{"formula": "hexagonal KNbS2", "sg": "P-6m2", "xc": "vdW-DF-C09", "hole mass (harmonic mean over directions) [m_e]": 0.516, "shear modulus (Hill average) [GPa]": 50.97, "Young's modulus (Hill average) [GPa]": 126.7, "elastic constant C11 [GPa]": 148.8, "elastic constant C12 [GPa]": 55.41}
{"formula": "rhombohedral ordered Mg0.5Zn0.5Se", "sg": "R3m", "xc": "LDA", "hole mass (harmonic mean over directions) [m_e]": 0.327}